Computed values

interstitially incorporated O<sub>2</sub> molecule in amorphous indium-gallium oxide (In:Ga molar ratio of 1:2), site bordering a void, geometry at charge 0: spin-triplet O<sub>2</sub>, both O atoms without metal bonds | HSE06 (relaxed in HSE06) (remark: a learned potential made the glass; not checked against measurements, and a related check on crystals missed; one site in one model; includes a lasting rearrangement of the glass) | effective U of the defect -0.01 eV
non-crystalline In-Ga oxide of metal composition In:Ga = 1:1, Ga atom (bonded to 4 O at 1.81 to 1.90 Å), defect-free, melt-quenched sample 4 | HSE06 on r2SCAN geometries (remark: such values missed their lab check; a learned potential made the glass) | ⁷¹Ga C_Q -11.8 MHz
F + Br system (two neutral atoms in free space), lowest-energy electronic solution found, vs. two non-interacting atoms | scalar-relativistic MP2 (remark: not checked against measurements) | potential energy of interaction with the atoms 0.15 Å apart 10464.0 eV | potential energy of interaction with the atoms 0.2 Å apart 6060.2 eV | potential energy of interaction with the atoms 0.25 Å apart 3889.0 eV | potential energy of interaction with the atoms 0.3 Å apart 2562.0 eV | potential energy of interaction with the atoms 0.35 Å apart 1739.9 eV | potential energy of interaction with the atoms 0.4 Å apart 1218.4 eV
surface step CH<sub>3</sub>C(CH<sub>2</sub>)O* + O* → CH<sub>3</sub>C(CH)O* + OH* on the (0001) face of ruthenium | optB88-vdW//rev-vdW-DF2 (remark: the same calculation in rev-vdW-DF2 missed its lab check) | E<sub>TS</sub> − E<sub>IS</sub>, with the reactants adsorbed separately as the initial state 1.31 eV
gas-phase dissociative ionization e⁻ + SiMe(OMe)3 → SiMe(OMe)2 + OCH3⁺ (rearranged) + 2 e⁻ | PBE0-D3(BJ)//ωB97X-D3(BJ) (remark: not checked against measurements) | thermochemical threshold at 0 K 12.30 eV
bare TiN(100) slab, reaction [C4H9O3P]H* + HfCl4 → [C4H9O3P]HfCl3* + HCl at a full inhibitor layer of butylphosphonic acid (bound by BuPO3H2 → PC4H10O3* + ½ H2; 5.6 per nm²), less one molecule per cell,, 1.78 nm² slab cell, gas phase at 10 Pa | transition-state theory on rev-vdW-DF2//r2SCAN+rVV10 (remark: not checked against measurements; an unconfirmed saddle; the separated products may be too high; with estimated vibrations) | common logarithm of the net per-site reaction rate in s⁻¹ at 150 °C, competition from other reactions ignored -19.4 | common logarithm of the net per-site reaction rate in s⁻¹ at 250 °C, competition from other reactions ignored -15.9 | common logarithm of the net per-site reaction rate in s⁻¹ at 350 °C, competition from other reactions ignored -13.5
MoS<sub>2</sub> (monolayer), one impact of a neutral 50 eV Ar atom, incident along the normal, aimed at a point 0.1 Å from the highest atom, which is S, on a line that passes 0.10 Å from S at the top and 1.73 Å from Mo 1.6 Å below the top, slab at 0 K, at the moment of the greatest force on the projectile | r2SCAN+rVV10 on r2SCAN geometries (remark: not checked against measurements; one trajectory, not a mean) | relative potential energy (reference: substrate at rest, projectile far from the surface) 23.33 eV
reaction Ni(CH2CHCH2)(Cp)* → Ni(CH2CHCH)(Cp)* + H* on Ni(111) | r2SCAN+rVV10//rev-vdW-DF2 (remark: this method puts whole depositions too far uphill) | reaction energy for separately adsorbed reactants and products -1.85 eV